Task: estimate the r2SCAN result for CuAsF6 (P-31c).
Answer: B/G 2.00, compressional wave velocity 3.07 km/s, transverse speed of sound 1.68 km/s, average sound speed v_avg 1.87 km/s, Debye temperature 239 K and minimum lattice thermal conductivity 0.66 W/m-K

Q: What does r2SCAN shifted to the HSE06 gap give for monoclinic Cs3ReCl2F6 (C2/m, monoclinic)?
A: The n (E ∥ c, λ = 589 nm) is 0.86, the n(589 nm) for E ⊥ bc is 1.56 and the refractive index along the b axis at 589 nm is 1.58.

Q: What does r2SCAN+rVV10 give for monoclinic MnZrSe4 (P2/m, monoclinic)?
A: The partial DOS of Mn 3d states at EF per eV and Mn atom is 0.080, the partial DOS of Zr 4d states at EF per eV and Zr atom is 0.050 and the partial DOS of Se 4p states at EF per eV and Se atom is 0.046.

Task: estimate the r2SCAN result for trigonal KNiIO6 (P312, trigonal).
Answer: volume 14.3 Å3/atom

Task: estimate the r2SCAN result for monoclinic U2VS6 (P2_1/c, monoclinic).
Answer: electric field gradient (EFG) Vzz at vanadium nuclei 4.62 ×10²¹ V/m², V quadrupolar asymmetry parameter ηQ 0.89, V NQCC (absolute value) 5.81 MHz and highest ν_NQR(V) 1.14 MHz

Task: estimate the r2SCAN+rVV10 result for BaYAgSe3 (P21/m).
Answer: effective mass of holes in the b direction 0.37 m0, mh* (11° from a*) 1.9 m0 and hole effective mass mh* at 11° from [001] 5.5 m0

Q: What does r2SCAN give for monoclinic Y3Zn2Ge4 (C2/m, monoclinic)?
A: The mean Bader atomic volume of yttrium is 16.5 Å³, the mean Bader atomic volume of zinc is 16.1 Å³ and the mean Bader atomic volume of germanium is 25.2 Å³.

Q: What does r2SCAN give for MgAu2Al (P63/mmc)?
A: The partial DOS of Au 5d states at EF per eV and Au atom is 0.055 and the partial DOS of Al 3p states at EF per eV and Al atom is 0.38.

Q: What does r2SCAN+rVV10 give for Ta2VTe2Se4 (P3m1)?
A: The saturation magnetic polarisation Js is 0.14 T and the spin polarization P at the Fermi energy is -51 %.

Task: estimate the r2SCAN result for hexagonal Sc2TeS (P6_3/mmc, hexagonal).
Answer: electric field gradient (EFG) Vzz at scandium nuclei -0.24 ×10²¹ V/m², Sc quadrupolar asymmetry parameter ηQ 0.00, Sc NQCC (absolute value) 1.26 MHz, highest ν_NQR(Sc) 0.270 MHz, electric field gradient (EFG) Vzz at tellurium nuclei 7.37 ×10²¹ V/m² and Te quadrupolar asymmetry parameter ηQ 0.00

Task: estimate the r2SCAN result for orthorhombic Hf2GaGe3 (Amm2, orthorhombic).
Answer: density of states at the Fermi level 0.23 per eV per atom

Task: estimate the r2SCAN result for monoclinic NiRu2Ir3 (C2/m, monoclinic).
Answer: imaginary part of the dielectric constant due to interband transitions at 3 eV 21 and imaginary part of the dielectric constant due to interband transitions at 5 eV 6.1

Task: estimate the r2SCAN result for rhombohedral ScZr2Ir4Zn (R-3m, rhombohedral).
Answer: reflectance (λ = 450 nm) 42 %, reflectance (λ = 550 nm) 43 %, reflectance (λ = 633 nm) 47 % and reflectance (λ = 650 nm) 47 %

Task: estimate the r2SCAN+rVV10 result for orthorhombic Na2Se·5H2O (Cmcm, orthorhombic).
Answer: CBM effective mass 0.40 m0

Task: estimate the r2SCAN result for NiRhGe2 (Pmc21).
Answer: density of states at the Fermi level 0.36 per eV per atom

Q: What does r2SCAN give for SrZrGeO5 (C2/c)?
A: The ∂Eg/∂p is 27.3 meV/GPa, the calculated V(dE_g/dV) is -2.80 eV, the calculated direct-gap volume deformation potential aV is -2.80 eV and the bulk modulus (K) is 103 GPa.

Task: estimate the r2SCAN+U+rVV10 result for Cs2CoI5 (I4mm).
Answer: dNN(Co–I) 2.68 Å and dNN(Cs–I) 3.93 Å

Task: estimate the r2SCAN result for tetragonal Y3ZrIn4 (P4/mmm, tetragonal).
Answer: saturation magnetic polarisation Js 0.044 T and spin polarization P at the Fermi energy -14 %

Q: What does r2SCAN give for half-Heusler TiCoAs (F-43m, cubic)?
A: The r2SCAN band gap without spin-orbit coupling is 1.46 eV.

Task: estimate the r2SCAN result for La2MnRh3Sn4 (P-4m2).
Answer: number of 5d electrons per lanthanum atom in filled states 2.1, centroid of the occupied La 5d PDOS (EF = 0) -2.16 eV, number of 4f electrons per lanthanum atom in filled states 0.2, centroid of the occupied La 4f PDOS (EF = 0) -1.51 eV, number of 3d electrons per manganese atom in filled states 5.5 and centroid of the occupied Mn 3d PDOS (EF = 0) -3.31 eV

Q: What does r2SCAN give for monoclinic LaCH (C2/m, monoclinic)?
A: The E_form is -0.55 eV atom⁻¹.

Task: estimate the r2SCAN+U result for monoclinic K3Ba2PuO6 (C2/m, monoclinic).
Answer: site-resolved magnetic moment (Pu) 2.83 μB

Q: What does r2SCAN give for monoclinic Ni8Ge2Si (C2/m, monoclinic)?
A: The real dielectric function ε1(633 nm) is -5.9 and the imaginary relative permittivity (2nk) at 633 nm is 15.

Task: estimate the r2SCAN result for orthorhombic Ti3FeIr2Ga2Al (Amm2, orthorhombic).
Answer: mean Bader effective charge QB of Ti 1.44 e, mean Bader effective charge QB of Fe -1.22 e, mean Bader effective charge QB of Ir -2.16 e, mean Bader effective charge QB of Ga -0.15 e and mean Bader effective charge QB of Al 1.52 e